DFT results

According to HISS, stannite-type Cu₂ZnGeS₄ has a calculated largest spacing between adjacent energy levels near the Fermi level of 2.166 eV and a calculated ε(lowest unoccupied) − ε(highest occupied) of 2.166 eV. Experiment gives Cu2ZnGeS4 (I-42m) a band gap of 2.25 eV (stannite, 300 K, direct).
According to DFT (PBEsol), the rubidium cadmium indium chloride RbCdInCl₆ (space group P312, no. 149) has a bulk modulus of 16 GPa.